Simulation summary

formula, symmetry, method, theoretical band gap [eV]
NbSbTe, P4/nmm, PBEsol+SOC, 0.00